Task: estimate the GGA-PBEsol result for trigonal In3N2P (No. 156) (remark: doubtful).
Answer: room-temperature resistivity 47 uOhm cm